First-principles data

Within DFT (PBEsol), AuNi$_{3}$Sn$_{2}$ (P6/mmm, No. 191) is found to have a resistivity ρ at 300 K of 10.2 μΩ·cm.

Within DFT (r2SCAN), Al$_{3}$IrNiRhZr$_{3}$ (P-6, No. 174) is found to have a resistivity ρ at 300 K of 44.4 μΩ·cm.

HfIr$_{2}$Zn (Fm-3m, No. 225) was studied in DFT (r2SCAN), where its resistivity ρ at 300 K equals 8.7 μΩ·cm.

Within DFT (PBEsol), P$_{2}$VW (Pmc2$_{1}$, No. 26) is found to have a resistivity ρ at 300 K of 47.7 μΩ·cm.

CuZn$_{6}$Zr$_{2}$ (P6/mmm, No. 191) was studied in DFT (r2SCAN), where its resistivity ρ at 300 K equals 36.4 μΩ·cm.

Si$_{2}$TiZr$_{2}$ (P4/mbm, No. 127) was studied in DFT (r2SCAN), where its resistivity ρ at 300 K equals 48.0 μΩ·cm.

HfOTi$_{2}$ (Cmmm, No. 65) was studied in DFT (PBEsol), where its resistivity ρ at 300 K equals 23.2 μΩ·cm.

Hf$_{2}$Te (I4/mmm, No. 139) (in the unit cell of Ti$_{2}$Te) was studied in DFT (PBEsol), where its resistivity ρ at 300 K equals 17.0 μΩ·cm.